DFT results

Within PBE+D3(BJ), a two-dimensional crystal of HfZr2VSe8 in C2/m, no. 12 (layer number N = 1) is found to have a formation energy of -1.02 eV/atom.
A sheet of ZrSSe was studied in hybrid DFT (HSE06) (remark: doubtful), where its ionization potential equals 6.22 eV.
Within DFT-PBEsol, HfPdSi in Pnma is found to have a formation energy of -1.03 eV/atom.
Within DFT-PBEsol, the (100) surface of Ba2PbAs2 in Cmc2_1, no. 36 (t_film = 4.5 Å) is found to have a mean distance to the nearest neighbour of 2.958 Å, a distance between the film's outermost nuclei of 4.789 Å and a shortest distance between two atoms of 2.853 Å.
Within DFT-PBE, a (110) film of V2CB (about 8 Å thick ({100} on the underlying cubic axes), with Nb for the outermost V) is found to have a mean distance to the nearest neighbour of 2.085 Å, a height between the outermost atoms of 7.029 Å and a distance from a replaced site to the nearest atom of the rest of the film of 2.082 Å.
Within DFT-PBEsol, the (110) surface of D03 Fe3Ga in Fm-3m (6.0 Å film) is found to have a surface energy of 2.25 J/m2.
Within MACE-MPA-0 (machine-learned potential), the (100) surface of Ni2GaAs in Pmn21 (6.9 Å film) is found to have a surface energy of 1.15 J/m2.
Within PET-OMAD-S (machine-learned potential), a Ga_{Pb} center in La4Pb3 in I-43d, no. 220 (substituted fraction x = 1/12) is found to have a substitution energy of 0.12 eV.
Within DFT-PBE, the (10-10) surface of 6H-zinc(II) sulfide in P6_3mc, no. 186 (t_film = 4.4 Å) is found to have an electron affinity of 4.22 eV. In experiments on ZnS (cubic, F-43m), the electron affinity is 3.9 eV (298 K).
Within DFT-PBEsol, neutral vanadium on the Li site in Li2VAlO4 in Pmmn, no. 59 (relative to the pure elements, supercell of 32 atoms) is found to have a formation energy of 2.76 eV.
Within r²SCAN+D3(BJ), a two-dimensional crystal of Al2PCl in Pmn2_1, no. 31 (2 monolayers) is found to have an ionization potential of 6.30 eV.
A Zn_{Co} center in Fe5Co2 in Fmmm, no. 69 (x_Zn = 25%) was studied in DFT-PBE, where its lattice constant a equals 2.863 Å, its lattice constant b equals 4.026 Å, its lattice constant c equals 28.22 Å, its mean distance from the doped site to its 8 nearest neighbours equals 2.504 Å and its change in volume per atom equals 1.030 %.
Within DFT-PBEsol, the (110) surface of chalcopyrite CdSnAs2 in I-42d (4.3 Å film) is found to have a mean distance to the nearest neighbour of 2.560 Å, a distance between the film's outermost nuclei of 3.122 Å and a shortest distance between two atoms of 2.546 Å.
Hg4Mg5ZnS4Te6 in Pm, no. 6 was studied in DFT-PBEsol, where its volume equals 29.2 Å³/atom.
Within DFT (LDA), Ge3HfSi2N8 in C2, no. 5 (remark: doubtful: the cell and its end members may not have kept one structure) is found to have an energy of mixing from Ge3Si3N8 and Ge3Hf3N8 in the C2 structure of 39.59 meV/atom.
A B_{N} center in Ti2CN in R-3m, no. 166 (substituted fraction x = 1/7) was studied in DFT-PBE, where its density of states within about 0.4 eV of the Fermi level equals 0.283 states/eV per atom.
Within HSEsol, a Pb_{Al} center in MgInAlO4 in R3m, no. 160 (substituted fraction x = 1/4) (remark: doubtful: the moment doesn't fit the electron count, so bands are partly filled on this k-mesh) is found to have a computed widest gap near the Fermi level of 1.745 eV, a computed gap between filled and empty levels of 0.000 eV, a net spin moment of the cell of 0.731 μB and a largest spin moment on one atom of 0.190 μB.
The (010) surface of GaAlN2 in Cm (7.9 Å film) was studied in HSE06@PBE, where its ionization potential equals 6.62 eV.
Within DFT-PBE, the (11-20) surface of ZnLa2P2Te in P-6m2, no. 187 (t_film = 4.6 Å) is found to have an electron affinity of 3.57 eV.
The (010) surface of Mo2GeSi3 in Amm2 (6.8 Å film) was studied in DFT-PBEsol, where its surface energy equals 2.28 J/m2.
Within DFT (LDA), a sheet of In2S3 in R-3m (2 layers) is found to have a cleavage energy of 0.18 J/m2.
Within DFT-PBEsol, a neutral Hf-on-Re antisite (site 2 of 2) in HfRe2 in P63/mmc (36-atom cell, Re-rich) is found to have a formation energy of 1.70 eV.
Within DFT-PBE, the (100) surface of marcasite-type ruthenium diantimonide (t_film = 9.0 Å) is found to have a work function of 4.55 eV.
A H_{O} center (site 2 of 3) in ε-molybdic oxide (substituted fraction x = 1/24) was studied in rVV10, where its substitution energy equals 3.48 eV.